Task: estimate the PBEsol result for the (11-20) surface of B2NP (space group R3m) (8.7 Å film) (remark: doubtful: the gap is so narrow that the bands may be crossed or inverted).
Answer: calculated band gap 0.11 eV